DFT (PBEsol) gives KMgP [P4/nmm] a calculated smallest direct gap of 1.790 eV.

DFT (r2SCAN) gives β-quartz silica a calculated band gap of 6.28 eV. In experiments on SiO2 (amorphous, fused silica), the band gap is 9.0 eV (298 K).